r²SCAN+rVV10 predicts that a 3-atom Sb cluster on hydroxylated monoclinic HfO2(-111), with 2.3 terminal OH and 2.3 bridging OH per nm² (lowest flat-lying form) has a closest Sb···Sb contact within the cluster of 2.75 angstrom, a nearest-neighbor distance to a surface O atom of 2.17 angstrom, a net Bader charge of the cluster of 0.11 e, a net Hirshfeld spin moment of the cluster of 0.8 μ_B and an adhesion energy from a single-point free-cluster reference at the supported geometry (positive if bound) of 1.43 eV.

GGA-PBEsol gives the band of the O-H stretch of weakly hydrogen-bonded OH bonded to B (one mode per cell) at the reacting site before the step B-O-H* + Hf(NMe2)4 → B-O-Hf(NMe2)3* + HNMe2 (earlier: BCl3 binds at O-H and loses Cl as HCl, then H2O replaces the grafted group's Cl with OH, releasing HCl (twice)) on hydroxylated α-cristobalite SiO2(101) (single silanols, 4.9 OH/nm²) (1.6 nm² cell) (remark: not checked against measurements) an infrared intensity I⊥ (per cell, field perpendicular to the surface plane) of 34 km/mol.

r²SCAN+rVV10 gives Ni substituting for Si at the coincidence interface of C54 TiSi2(001) with two sheets of graphene (one solute atom per 0.59 nm², matched at 1:4 surface cells, rotated by 0.1°, graphene strained by -2.8% and -3.4%, with a the shortest axis and c the longest) (remark: the same calculation in r2SCAN missed its lab check; an idealized interface, with no sites tried inside the graphene; the fracture surfaces are metastable) a Δ(2γ_int) per solute atom in the Rice-Wang model, solute on the TiSi2 fracture surface (negative = embrittling) of -0.02 eV and a ΔW_sep (solute on the TiSi2 fracture surface) of -0.01 J m⁻².

GGA-PBEsol predicts that Ni on Mo's site at the ⟨100⟩ edge dislocation in Mo (Im-3m) (Burgers vector ⟨100⟩, line along ⟨011⟩, glide plane (011), one defect per 8.9 Å of line) has a Ni nearest-neighbour distance at the dislocation core of 2.47 angstrom, a Löwdin charge on Ni at the dislocation core of 0.43 e, a lowest-energy site to core center distance of 1.8 angstrom and an excess Voronoi volume of the lowest-energy site, evaluated in the undecorated dislocation core of -6.2 %.

r²SCAN+rVV10 gives the reaction O-H* + (O)2TiCl2* → (O)3TiCl* + HCl (later ligand exchange; following O-H* + TiCl4 → O-TiCl3* + HCl and then O-H* + O-TiCl3* → (O)2TiCl2* + HCl; the grafted Ti is bonded to two O and one OH of the surface) on hydroxylated α-Al2O3(0001) with 15.3 bridging OH/nm² (1.37 nm² cell) (remark: the saddle covers only part of the step) a TS distance between the H and Cl atoms that become bonded of 1.88 angstrom, a TS bond length of the O–H bond that is cleaved of 1.05 angstrom, a TS bond length of the Ti–Cl bond that is cleaved of 3.13 angstrom and a lower bound on the imaginary frequency of the transition state of 59 1/cm.

rev-vdW-DF2 gives the CCH2CCHCHCC/Ir(100) adsorption system (remark: this method missed its lab check) a formation energy with CH4(g) and H2(g) as reference states of 5.97 eV.

GGA-PBEsol gives hcp Ru Σ7 (0001) twist grain boundary containing Mg (one solute atom per 1.33 nm²) (remark: only its sign in r2SCAN was checked against measurements) a free-surface minus interface segregation energy per solute atom (Rice-Wang, negative = embrittling), with the most stable site on either fracture surface of -1.14 eV.

r²SCAN+rVV10 predicts that a free-standing ZrO2 slab (parent phase: polar orthorhombic Pca21, orientation: (001), cation layers: 6) (polar axis c, 1×2 cell, with 2 × (OH⁻ added on the positive face and H⁺ added on the negative face), doped with 1 N for O and 1 F for O per 53 Å² cell, dopants in the outermost cation layer at the polarization's positive face) (remark: not checked against measurements; includes a lasting rearrangement of the host) has a mean number of cations bound to NH2 of 2, a mean bond length of NH2 of 2.29 Å, a mean Bader charge of NH2 of -0.61 e, an average number of cation neighbors of F of 2, an average nearest-neighbor bond length of F of 2.200 angstrom and an avg. F partial charge (Bader) of -0.78 e.

r²SCAN+rVV10//rev-vdW-DF2 predicts that the reaction Cu(P(CH3)3)(Cp)* → Cu(Cp)* + P(CH3)3* on Al/Cu-terminated η2-CuAl(001) (axes b < c < a) (remark: this method puts whole depositions too far uphill) has a ΔEr (each adsorbed species calculated separately) of -0.66 eV.

ωB97M-V//ωB97X-D3(BJ) predicts that the gas-phase oxidative addition RuCl2(CO)2 + N2H4 → Ru(NH2)2Cl2(CO)2 (remark: spin-contaminated) has a κ_Eckart (highest TS, 100 °C) of 1.4, a κ_Eckart (highest TS, 200 °C) of 1.2, a κ_Eckart (highest TS, 300 °C) of 1.2 and a κ_Eckart (highest TS, 400 °C) of 1.1.

LAK on r²SCAN geometries gives a Ga atom (bonded to 4 O; 2.74 Å from the defect) at an O vacancy (charge +2; the missing O was bonded to 3 Ga; nearest metals Ga at 1.6 Å, Ga at 2.1 Å, Ga at 2.7 Å, Ga at 2.7 Å and In at 3.2 Å) in a-InGaZnO4 obtained at a quenching rate of 3 K ps⁻¹ (remark: such values missed their lab check; a learned potential made the glass; includes a lasting rearrangement of the glass) a quadrupole interaction constant C_Q of the ⁷¹Ga nucleus of 21.1 MHz.

r²SCAN gives the titanium-hydrogen pair (Ti(Hf)–H(i)) in ordered Hf0.5Zr0.5O2 (Pc) (polar orthorhombic phase, Hf and Zr in alternate (001) planes, charge +1) (remark: such values missed their lab check, which had only other elements) a Zr 3d XPS binding energy shift from the pristine host (initial-state approximation, one atom 3.1 Å away from the defect center) of 0.18 eV.

G0W0@ωB97X-D3(BJ)//ωB97X-D3(BJ) predicts that gaseous Zr(NMe2)2(OH)2 (name: bis(dimethylamido)dihydroxozirconium) (remark: not checked against measurements) has an ionization energy of occupied level 13, counted from the highest, degenerate levels grouped of 16.1 eV, an ionization energy of occupied level 14, counted from the highest, degenerate levels grouped of 19.6 eV, an ionization energy of occupied level 15, counted from the highest, degenerate levels grouped of 22.7 eV, an ionization energy of occupied level 16, counted from the highest, degenerate levels grouped of 26.8 eV, an ionization energy of occupied level 17, counted from the highest, degenerate levels grouped of 29.3 eV and an ionization energy of occupied level 18, counted from the highest, degenerate levels grouped of 36.5 eV.

RPBE//rev-vdW-DF2 gives the reaction SiClI2* → SiClI* + I* on Si/Ti-terminated Ti5Si3(0001) (remark: not checked against measurements; the program warned about an electronic state) a ΔEr (each adsorbed species calculated separately) of -1.35 eV.

HSE06 on r²SCAN geometries predicts that an O atom (bonded to 2 In and 1 Ga; 2.52 Å from the defect) at an O vacancy holding two H (charge +2; as one H on metal and a hydroxyl; the missing O was bonded to 4 In; nearest metals In at 2.1 Å, In at 2.5 Å, In at 2.6 Å, In at 3.1 Å and In at 3.7 Å) in amorphous phase of In-Ga-Zn-O with 3:1:1 cation stoichiometry (remark: such values missed their lab check; a learned potential made the glass) has a ¹⁷O quadrupolar coupling constant C_Q of 5.75 MHz.

r²SCAN on r²SCAN+rVV10 geometries predicts that a Mo atom (bonded to 6 F, and to O of the surface) of intact adsorbed MoF6 on pristine (010) facet of β-phase Ga2O3 (coverage 0.73 per nm²) (remark: the surface is metastable, as it has a lower form; partly dissociated, with a bond stretched by over 18%; at best metastable, as a reacted form is lower; a bond of the surface opens; less sure, as electrons probably drifted into a level that the hole pulls down) has a Q_Bader of Mo (final state, incl. core-hole charge) of 2.72 e and a ΔN_Bader of the adsorbate (core-hole state minus ground state, overestimates charge transfer) of 0.75.